| formula | symmetry | theory | result |
|---|---|---|---|
| Mo4CoSi | #97 | r²SCAN | bulk resistivity at room temperature 93.6 μΩ·cm |
| MgZn4Se3Te2 | #160 | HSE06 | calculated energy gap 1.56 eV |